When the (001) facet of barite-type SrSO₄ (10.3 Å film) is calculated with HSEsol, the ionization potential is 8.2 eV.
When the (100) facet of As1 H1 Li2 Sr1 (Cmcm, no. 63) (4.2 Å film) is calculated with LDA, the ionization potential is 3.7 eV.
When a two-dimensional (2D) nanosheet of Bi2 S2 Se1 (R3̄m, no. 166) (2 layers) is calculated with HSE06+D3, the ionization potential is 6.8 eV.
We ran N12-SX on the (110) facet of Ag1 Cs2 F6 Lu1 (Fm3̄m, no. 225) (9.7 Å film) and found that its ionization potential is 6.6 eV.
We ran r2SCAN+D3(BJ)-ATM on a neutral Se vacancy (site 1 of 5) in a sheet of S5 Se5 Sn4 Ti1 (30-atom cell) and found that its ionization potential is 5.7 eV.
When the (001) facet of Ba2 Li3 N4 Nb1 (C2/c, no. 15) (9.6 Å film) is calculated with PBEsol, the ionization potential is 3.1 eV.
We ran HSE06 on the (100) facet of S2 Sn1 Sr1 (Pmn2₁, no. 31) (10.4 Å film) and found that its ionization potential is 4.1 eV.
When the (112̄0) facet of Be1 Se4 Zn3 (R3m, no. 160) (7.8 Å film) is calculated with HSE06, the ionization potential is 6.4 eV.